DFT results

crystal, space group, case, theory, remark, result
pristine TiN(100), -, "MoO2Cl2 adsorbed on a full inhibitor layer of benzotriazole (bound by benzotriazole → C6H4N3* + ½ H2; 5.0 per nm²), 1.78 nm² cell", optB88-vdW//r2SCAN+rVV10, not checked against measurements; its electronic state is in doubt, "adsorption energy for molecular (undissociated) adsorption, negative if favourable -0.56 eV"
methylated amorphous SiO₂ with 2.8 × 10¹⁴ Si-CH₃/cm² and 1.4 × 10¹⁴ OH/cm² (SiOCH model), -, "reaction O-H* + PH3 → O-PH2* + H2, 1.45 nm² cell", r2SCAN+rVV10, not checked against measurements; one patch of a glass that a learned potential made; the slab may have a lower form, energy of the adsorbed products relative to the separated reactants 0.14 eV; energy of the separated products relative to the separated reactants 0.18 eV; reaction energy for desorption of the gaseous product 0.04 eV
cubic BAs, F-43m, "Mo on B's site, charge -1, no free-carrier scattering, 1e20 defects/cm³", r2SCAN + T-matrix and Boltzmann transport, this method missed its lab check on dopants that give free carriers, lattice thermal conductivity κ_L at 300 K for a boundary mean free path of 20 nm 17.2 W/(m K); lattice thermal conductivity κ_L at 300 K for a boundary mean free path of 100 nm 42.0 W/(m K); lattice thermal conductivity κ_L at 300 K for a boundary mean free path of 1000 nm 75.2 W/(m K)
fluorosilicate glass (SiOF) with 7% F (modelled as Si36F8O68), -, "one H2O molecule, at one cell's bottleneck, in a ring of 7 Si and 7 O atoms, centred 2.08 Å from the nearest atom of the undisturbed glass, closest contact H to O 2.17 Å", r2SCAN+rVV10, "the glass is a bond-switching model; one of the path's saddles is unconfirmed, so the barrier may be too low", "hop distance over the barrier 3.9 angstrom; largest shift in position of a glass atom from before to after the hop 0.5 angstrom; single-jump E_a from the less stable side (coarser settings) 0.12 eV; migration energy E_m for that individual jump from its deeper side, computed with coarser settings 0.56 eV"
N occupying the oxygen site in a-InGaZnO₄, -, "at an O site originally bonded to Ga at 1.89 Å, Zn at 2.07 Å, In at 2.13 Å, Zn at 2.15 Å, Fermi level at the conduction band minimum, against ½N2 and ½O2", HISS, "a learned potential made the glass; not checked against measurements, and a related check on crystals missed; one site in one model", formation energy at charge +1 5.92 eV; formation energy at charge -1 3.85 eV
pristine W(100), -, "one impact of a neutral 15 eV He atom, incident along the normal, on a line that passes 1.18 Å from W at the top and 1.79 Å from W at the top, slab at 0 K, depths below the host's highest atom, negative above it", r2SCAN molecular dynamics, "one trajectory, not a mean", ΔPE at 95.6 fs 0.85 eV
gas-phase dissociative ionization e⁻ + SiF(NMe2) → SiF + NMe2⁺ + 2 e⁻, -, -, B2GP-PLYP-D3(BJ)//ωB97X-D3(BJ), "not checked against measurements; a ground state's spin is unsure; the ion is taken intact, though it has a lower isomer", thermochemical threshold at 0 K 12.98 eV
amorphous indium gallium zinc oxide with an atomic ratio of In:Ga:Zn = 10:1:1, -, "In atom (bonded to 5 O; 3.52 Å from the defect) (the higher in coupling of 2 such) at an O vacancy holding two H (charge 0; as two H on metals; the missing O was bonded to 2 In, 1 Ga and 1 Zn; nearest metals Ga at 2.2 Å, Zn at 2.2 Å, In at 2.2 Å, In at 2.3 Å and In at 3.6 Å)", HSE06 on r2SCAN geometries, "such values missed their lab check, which had only other elements; a learned potential made the glass; the sign means little, as η is near 1", ¹¹⁵In NQCC (C_Q) 159 MHz
"thermal ALD of IrSi on Si-terminated IrSi(011) (axes b < a < c) from Ir(acac)(CO)2, then SiH4, then H2", -, "doses: 10 Pa for 2 s then 100 Pa for 10 s then 100 Pa for 10 s, with 5 s purges, acac: acetylacetonate", a mean-field microkinetic model on optB88-vdW//rev-vdW-DF2 (worse than guessing on published processes), "this model missed its lab check; growth from the precursor alone may be false; the precursor already loosens a ligand as it lands; the model has no sink for the precursor's carbon, so any that stays limits growth; saturation is unsure, as dense layers rebuild the surface; no growth of IrSi, with solid SiO2 favoured; that may be false, as this functional puts deposition too far uphill; not yet steady", net growth per cycle (GPC) of Ir at 100 °C 0.00 atoms/nm²; net growth per cycle (GPC) of Si at 100 °C 0.00 atoms/nm²
gas-phase reaction Ti(C5Me5)(OMe)3 + NH3 → Ti(NH2)(OMe)3 + C5Me5H, -, -, PBE0-D3(BJ), not checked against measurements; the barrier from the reactants' complex may be much higher, "Δ‡H (one step, 298 K, from separated reactants) 139.8 kJ/mol; Eyring activation entropy of one step at 298 K and 1 bar, with separated reactants as reference -125 J/(mol K)"
bare Mo(110), -, "reaction RuCpEt(CO)2 → Ru(C5H5)(CO)2* + Et* (RuCpEt(CO)2 = dicarbonyl(cyclopentadienyl)(ethyl)ruthenium), 1.12 nm² cell", optB88-vdW//r2SCAN+rVV10, not checked against measurements, "E(adsorbed products) − E(separated reactants), with the surface annealed -4.77 eV"
VSi2, P6222, 0.2 at.% excess Si, PBEsol + transition-state theory with r2SCAN vibrations, the same calculation in r2SCAN missed its lab check on diffusion in compounds; leaves out a mechanism that could be faster; a lower path may exist, "E_a of the formula-unit net-transport diffusivity (not tracer) at 300 °C, ⊥ c 4.55 eV; log10 D of whole formula units (D in cm²/s, net transport, not tracer) at 100 °C, perpendicular to the c axis -64.8; log10 D of whole formula units (D in cm²/s, net transport, not tracer) at 300 °C, perpendicular to the c axis -43.2; log10 D of whole formula units (D in cm²/s, net transport, not tracer) at 400 °C, perpendicular to the c axis -37.2"
reaction Ru(Me-amd)2(CO)2* → Ru(Me-amd)(CO)2* + Me-amd* on Ru(0001), -, "Me-amd: N,N'-dimethylacetamidinate", r2SCAN+rVV10//rev-vdW-DF2, the same calculation in rev-vdW-DF2 missed its lab check; DFT didn't follow the whole path, "intrinsic activation energy of the surface step, from the adsorbed reactant 0.18 eV; energy of the activated complex relative to the reactant in the gas phase -4.12 eV"
As on Ga's site with added H near the interface of Al2O3 on As-terminated In0.5Ga0.5As(001), -, "8.3 Å into the In0.5Ga0.5As from interface 1, the upper As-terminated (001) face of In0.5Ga0.5As against Al2O3", DFT (r2SCAN), one site in one model; one charge is only metastable; the passivant doesn't stay bonded at the defect; the same calculation in HSE06 missed its lab check, (+1/0) charge transition level above the VBM of In₀.₅Ga₀.₅As 0.51 eV; (+1/-1) charge transition level above the VBM of In₀.₅Ga₀.₅As 0.45 eV
Cl in place of one Ir atom 2.3 Å below the Al/Ir-terminated IrAl(110) surface, -, Cl relaxes off the site, rev-vdW-DF2, "this method missed its lab check on pure metals; metastable, as the impurity lies over 1 eV lower away from the site", "Cl-for-Ir substitutional energy with μ(Cl) = E(HCl, gas) − ½E(H₂, gas) and μ(Ir) = E(solid Ir) per atom 4.01 eV; ΔE_seg (this site minus the equivalent site at 4.4 Å depth) -1.10 eV"
gas-phase dissociation Mo(iPrCp)H → MoH + iPrCp, -, -, r2SCAN-D4//ωB97X-D3(BJ), not checked against measurements; a ground state's spin is unsure, bond dissociation energy (BDE) at 0 K 2.76 eV
C interstitial within a freestanding 2H-WS₂ monolayer, -, -, r2SCAN+rVV10, the same atoms are lower as another defect; not checked against measurements, binding energy of the free neutral atom to the sheet (positive if bound) 2.67 eV
"initially bare monoclinic ZrO2(-111), after replacing 1.5 O per nm² by 2 F each", -, "removal of one surface atom as ZrF4(g), 1.33 nm² cell", r2SCAN+rVV10, not checked against measurements; an upper bound, "ΔE_rem (minimum over sites found, any ligands supplied by the surface) 7.96 eV"
Ge–O bond cleavage in Ge(OH)₃-OGe(OH)₃ (a cluster model of GeO₂) by H₂O₂ in aqueous solution with the reagent's O–O bond left intact, -, "3 further explicit waters, etchant at 1 mol/L, associative path", LC-ωPBE-D3(BJ)/SMD//B3LYP-D4, "this method missed its lab check; in ωB97M-V/SMD it lies below a neighboring minimum, so is no barrier from that side", "Gibbs energy of activation for TS1 measured from the separated reactants (Ge-O formation and H transfer, 25 °C) 46.0 kJ/mol; ΔG of TS2 vs. separated reactants (H transfer, 25 °C) 50.2 kJ/mol"
amorphous Si3N4 with 4.3 NH2 and 4.3 NH per nm², -, "reaction Ru(tmm)(CO)3 → Ru(tmm)(CO)2* + CO (Ru(tmm)(CO)3 = tricarbonyl(trimethylenemethane)ruthenium) at a full inhibitor layer of pivalic acid (bound by tBuCOOH + NH2* → C5H9O2* + NH3; 3.4 per nm²), less one molecule per cell,, 1.16 nm² cell", HSE06-D3(BJ)//r2SCAN+rVV10, not checked against measurements; its edge-sharing tetrahedra may be unusually reactive; one patch of a glass that a learned potential made; the slab has a lower form, energy of the adsorbed products relative to the separated reactants 1.10 eV; energy of the separated products relative to the separated reactants 1.12 eV
Hf₀.₅Zr₀.₅O₂ (Pca2₁) doped with Ce at 6.25% of the cation sublattice, -, "clamped to the polar phase's (111) plane at 0% biaxial strain, in its own lowest orientation, one quasi-random Hf15Zr15Ce2O64 cell", r2SCAN+rVV10, -, volume per cation 34.02 Å³; mean biaxial stress (tension positive) 0.3 GPa
β-Ga₂O₃:Ge (C2/m) with [Ge] = 3.2×10²¹ cm⁻³ (8.33% of the Ga sites), -, "periodic array of neutral dopants, site beside 4 O, at the undoped r2SCAN lattice, site symmetry m", DFT (r2SCAN), "not checked against measurements; another form is close in energy, and other methods may prefer it", average distance from Ge to its nearest neighbors 1.817 angstrom; minimum nearest-neighbour distance of Ge 1.806 angstrom; longest Ge nearest-neighbor bond length 1.845 angstrom; Ge offset from the regular lattice position 0.05 angstrom; mean radius R_1 of the replaced atom's first coordination shell in the dopant-free host 1.847 angstrom; mean linear eigenstrain of the cell 0.509 %
F⁻-induced Si–N bond scission in the SiCN model cluster Si(NH₂)₃-N(CH₃)SiH₃ in water, -, "3 further explicit waters, etchant at 1 mol/L, associative path", LC-ωPBE-D3(BJ)/SMD//B3LYP-D4, this method missed its lab check, ΔG of the product complex vs. separated reactants (25 °C) 17.4 kJ/mol
Cu₂O(100) with 5.6 bridging OH per 100 Å² (model for the native oxide on copper), -, "reaction C6H6N* + H2O → aniline + OH* at a full inhibitor layer of aniline (bound by aniline + OH* → C6H6N* + H2O; 4.2 per nm²), 1.43 nm² cell", rev-vdW-DF2//r2SCAN+rVV10, r2SCAN+rVV10 missed its lab check on layers' densities and losses; the gaseous product is hardly bound there, energy of the adsorbed products relative to the separated reactants 0.81 eV
SiHI₃(a) → SiHI₂(a) + I(a) on the Si-terminated (101̄2) face of TaSi₂, -, -, harmonic transition-state theory on RPBE//rev-vdW-DF2, -, "log10 γ at 300 °C, γ = reaction probability per gas-surface collision -10.4"
CsCl-type IrSc, -, r2SCAN structure, DFT (PBEsol), -, ρλ at constant λ 25.5 ×10⁻¹⁶ Ω m²
"NH₂/NH₃-terminated AlN(0001) (3:1 ratio, all surface Al atoms capped)", -, "band of the Al-N stretch of NH2 bonded to Al (mixed with the motion of the slab's own bonds; the higher in wavenumber of 2 such; one mode per cell), 1.0 nm² cell", rev-vdW-DF2, the slab has an unscreened polarization field, mean length of the bonds involved in the stretch 1.869 angstrom
BCl(NSi₂H₆) + Cl⁺ + 2e⁻ channel in the electron ionization of gas-phase BCl₂(NSi₂H₆), -, -, CCSD(T)//ωB97X-D3(BJ), not checked against measurements, thermochemical threshold at 0 K 18.00 eV
B3 AlP, -, Sb atom occupying a P lattice site (SbP), DFT (r2SCAN), -, "number of singly occupied orbitals in the +1 charge state 1; number of singly occupied orbitals in the 0 charge state 0.0; Sb site-projected magnetic moment inside the PAW augmentation sphere, defect charge +1 0.14 Bohr magnetons"
ZB InP, -, W interstitial (Wᵢ), r2SCAN+rVV10 with HSE06 band edges, "a lower state may be missing; spin-orbit coupling matters here, and is left out; less sure for a partly filled d or f shell; a charge may not be stable; an unsure finite-size correction", transition level ε(+4/+3) measured from the VBM 0.22 eV; transition level ε(+4/+3) measured down from the CBM 1.19 eV
Al₃O₃N in non-crystalline form, -, "reaction Al-N + H2O → Al-OH + H-N of one molecule with one Al-N bond, at one 1.87 Å bond picked for a low transition state, with the attacked Al bonded to 3 O and 1 N, and the leaving N to 4 Al at angles of 87°, 116° and 129° to the bond", r2SCAN on r2SCAN+rVV10 geometries, not checked against measurements; a learned potential made the glass; other bonds change too; the search is unsure in glasses with a metal, initial-state energy (molecule next to the bond) referenced to the free gas and the bare glass 0.08 eV
an O vacancy with added Cl near the interface of amorphous HfO2 on amorphous InGa3Zn2O8, -, 0.2 Å into the amorphous HfO2 from interface 1, HISS, one site in one model; includes a wider rearrangement of the stack; a lower structure may be missing; not checked against measurements, "DFT reaction energy of passivation against Cl₂ molecules, E_F at mid-gap in amorphous InGa₃Zn₂O₈ (negative values exothermic) 0.48 eV; passivation energy relative to HCl less 1/2 H₂, E_F at midgap of amorphous InGa₃Zn₂O₈ (negative if exothermic) 1.50 eV"